First-principles data

| Formula | Space group | Theory | Static ε_r |
|---|---|---|---|
| Er2Zn(SO4)2(TeO3)2 | P-1, no. 2 | r2SCAN | 9.3 |